- adsorbate-free Mo (110) facet, surface Mo atom (bonded to 10 Mo, and to N of the adsorbate; 0.1 Å above the adsorbate-free surface's top heavy atom; one of 2 alike) beside intact adsorbed N2, coverage = 0.89/nm2: r2SCAN+rVV10 Mo-Mo bond length (min) 2.66 angstrom, maximum Mo–Mo bond length 3.19 angstrom, Mo–N(ads) bond length 2.06 angstrom